Simulation summary

Within a symmetry test for polarity (on r²SCAN+D4's structure), Bi2Ge4Se7 [R-3m] is found to have an ideal switching field of 0 MV/cm.

Within a switching path (energies and Berry phases in r²SCAN), CuIn7Na6Se14 [R3] is found to have an ideal switching field of 6.8 MV/cm.

Cs5BiMo4O16 [C2/c] was studied in a symmetry test for polarity (on r²SCAN's structure), where its ideal switching field equals 0 MV/cm.

Rb6SnI8 [R-3] was studied in a symmetry test for polarity (on r²SCAN+rVV10's structure), where its ideal switching field equals 0 MV/cm.